Crystal; Space group; Theory; B0 [GPa]
monoclinic CaSr2Li4Si2N6; C2/m; DFT-r2SCAN; 87